Calculations on O on F's site in Y(CN2)F (P21/m) with r²SCAN with HSE06 band edges (remark: further charges may be stable) yield an unpaired-spin count for q = 0 of 1 and an unpaired-spin count for q = -1 of 0.00.
With r²SCAN+rVV10 with HSE06 band edges, we obtain for an I interstitial (I_i) in cubic antiperovskite K3OI (under the most favorable growth conditions for the defect) a defect formation energy with E_F halfway between the VBM and CBM of 3.17 eV.
Calculations on cubic Sr11In7(100) (Fm-3m) (In termination above 4 In) with r2SCAN yield a vacuum work function of 3.33 eV.
Calculations on a random alloy of ZrZn0.5V1.5 (Fd-3m) with r2SCAN yield an enthalpy of formation of -0.06 eV per atom.
With r2SCAN, we obtain for orthorhombic MgPtAl(101) (Pnma) (MgPt termination above Mg) a Δz of surface Pt (positive away from the slab center) of -0.11 Å and a Δz of surface Mg (positive away from the slab center) of -0.07 Å.
Calculations on monoclinic Zr6C2O3N(131) (C2/m) (Zr6C2O3N termination above Zr6C2O3N) with r2SCAN yield a γ_surf of 1.64 J/m².
With DD-RSH-CAM, we obtain for a H vacancy defect (Vac_H) in hexagonal K2HfH6 (P-62m) (on the 3g position, fractional coordinates 0.69, 0, 0.5) a (+/0) level relative to the valence band maximum of 3.53 eV, a (+/0) level's depth below the conduction band minimum of 2.60 eV, a (0/−) level relative to the valence band maximum of 5.42 eV and a (0/−) level's depth below the conduction band minimum of 0.71 eV.
With HSE06, we obtain for a random alloy of Ti0.5Zr0.5S3 (P21/m) a calculated E_g (with SOC) of 1.50 eV, a calculated E_g^dir of 1.53 eV and a calculated bandgap bowing coefficient b of 0.18 eV.
With r²SCAN with HSE06 band edges, we obtain for S on the N site (S_N) in orthorhombic calcium silicon nitride (Pbca) (8c (0.15, 0.72, 0.04)) a (+/−) level relative to the valence band maximum of 3.97 eV and a (+/−) level's depth below the conduction band minimum of 0.78 eV.
With r²SCAN with HSE06 band edges, we obtain for F on S's site in CuBS2 (I-42d) (in the growth that favours it most) a charge-state +1 formation energy (E_F at the VB maximum) of 0.70 eV, a charge-state 0 formation energy (E_F at the VB maximum) of 2.44 eV and a charge-state -1 formation energy (E_F at the VB maximum) of 4.62 eV.
Calculations on monoclinic Ca2(O2)F2(11-1) (C2/m) (F termination above O) with r2SCAN yield a calculated forbidden gap width at the crystal surface of 3.91 eV.
With DD-RSH-CAM, we obtain for antisite Ta on the Y sublattice (Ta_Y) in M-yttrium tantalate a (2+/+) level relative to the valence band maximum of 4.45 eV and a (2+/+) level's depth below the conduction band minimum of 2.53 eV.
Calculations on the (110) surface of (NH4)2VOF4 (Pna21) (ending in H (out of NH2O) over NHO (out of NH2O) and HF) with r²SCAN+U+rVV10 yield a γ_surf of 0.31 J/m².
Calculations on the (210) surface of TaCoGe (Pnma) (ending in Ge over Ta) with r2SCAN yield a Δz of surface Ge (positive away from the slab center) of 0.11 Å.
Calculations on a Te vacancy defect (Vac_Te) in cubic ordered Mg0.25Cd0.75Te (P-43m) (under the most favorable growth conditions for the defect) with r²SCAN+rVV10 with HSE06 band edges (remark: further charges may be stable) yield a defect formation energy with E_F halfway between the VBM and CBM of 2.08 eV.
With r²SCAN+rVV10, we obtain for the (0001) surface of SrBi2O4 (R-3m) (ending in BiO over O, from the bulk band edges) an EA of 2.11 eV.